DFT results

Crystal; Symmetry; Case; experiment; Functional; Remark; Result
LaIrH₆; R3̄m; +1.2% (112̄0) biaxial strain; -; vdW-DF-cx; -; "strain energy 1.296 meV atom⁻¹; avg. in-plane stress (+ = tension) 1.849 GPa"
Ti₄Pt₄GeSi₃; I4̄2m; -; -; AM05; -; theoretical energy band gap 0.86 eV
MgY₂Rh₂; Immm; -; -; HSE06; -; lowest optical phonon frequency at Γ (imaginary shown as negative) 94.61 1/cm
SrCaGe; F-43m; -; -; PBEsol0; -; bulk modulus K 32 GPa
Sr₃Al₂O₆; I4/mmm; -; Sr3Al2O6 (Pa-3): band gap 6.3 eV; GW (G0W0@r2SCAN); -; theoretical lowest direct band-gap energy E_dir 4.133 eV
Cr3Ge; Pm-3n; -4.5% biaxial strain in the (111) plane; -; r²SCAN; -; volume 11.1 Å³/atom
NaSr2LaTe4; P2/m; -; -; r²SCAN; without LO-TO splitting; highest optical phonon frequency at Γ 157 1/cm
LuMoO₄Cl; P1̄; +2% (001) biaxial strain; -; GGA-PBEsol; -; "strain energy 5.679 meV atom⁻¹; avg. in-plane stress (+ = tension) 2.669 GPa"
ZrSi3C4; R3m; -; -; MACE-MPA-0 (machine-learned potential); -; formation energy from the elements -0.04 eV per atom
Na2SnCl6; P-31m; -; -; r2SCAN+D3(BJ)-ATM; -; highest Gamma-point phonon wavenumber of the calculated cell 309.0 1/cm
LaFe2Si2; I4/mmm; -; -; CHGNet 0.3.0 (machine-learned potential); -; lowest optical phonon frequency at Γ (imaginary shown as negative) 87.60 1/cm
Cs₂K₃NaH₄F₂; C2; +1.5% (001) biaxial strain; -; LDA (VWN); -; theoretical lowest direct band-gap energy E_dir 2.835 eV
V₂Co; I4/mcm; -; -; GGA-PBEsol; without LO-TO splitting; highest optical phonon frequency at Γ 395 1/cm
SrAg₂PbCl₆; R3̄; under 1.5 GPa pressure; -; GW (G0W0@PBE); -; theoretical energy band gap 4.75 eV
Pb₂Cd₂S₃Te; Pm; -; -; SevenNet-0 (machine-learned potential); -; volume 31.6 Å³/atom
VIrMn; P6₃/mmc; -; -; SevenNet-0 (machine-learned potential); -; bulk modulus K 203 GPa
Sr₂AuAs; R3m; -; -; HSE06; -; theoretical lowest direct band-gap energy E_dir 0.937 eV
TlSeS; P2₁/c; -; -; GGA-PBEsol; doubtful; "average high-frequency dielectric constant 10.99; isotropically averaged refractive index n(λ → ∞) 3.315"
In4BiSb2Se; I-42m; -1% biaxial strain in the (100) plane; -; PET-OMAD-S (machine-learned potential); -; "strain energy 1.149 meV atom⁻¹; avg. in-plane stress (+ = tension) -0.505 GPa"
AgZnCl₃; Cmc2₁; -; -; rVV10; -; CBM effective mass 0.33 m₀
SrMgZnGa₂; I4̄m2; +1.5% (110) biaxial strain, out-of-plane dimension fixed; -; r²SCAN; -; "avg. NN distance r_NN 2.791 Å; shortest Mg–X distance (X in the first shell) 2.725 Å; longest Mg bond length in the first coordination shell 2.725 Å"
MgCdHg₂Se₄; I4̄2m; uniaxially strained by +1.6% along [100], zero transverse strain; -; PET-OMAD-S+D3(BJ) (machine-learned potential); -; lowest optical phonon frequency at Γ (imaginary shown as negative) 17.27 1/cm
NaSr₂AcTeSe₃; Pm; -; -; GGA-PBEsol; -; bulk modulus K 41 GPa
chalcopyrite CuGaTe₂; -; -0.75% [001] uniaxial strain; -; optB88-vdW; -; volume 28.9 Å³/atom